hexagonal TlMo₃Te₃ (P6₃/m) by GGA-PBEsol => density 8.29 g/cc
CsCl-type LuAu by r²SCAN => density 14.31 g/cc, cohesive energy (E_coh) 4.76 eV per atom, total DOS at the Fermi energy 0.45 per eV per atom